DFT results

Task: estimate the PBE0 result for In4Se3S in P3m1.
Answer: theoretical smallest direct gap 1.735 eV

Q: What does PBE0 give for Pb3Ti2SnO9 in P4/mmm?
A: The theoretical smallest direct gap is 3.665 eV.